Computed values

| compound | symmetry | theory | density of states within about 0.2 eV of the Fermi energy [states/eV per atom] |
|---|---|---|---|
| LiHf4InC2 | P-6m2 | r²SCAN+D3(BJ)-ATM | 0.492 |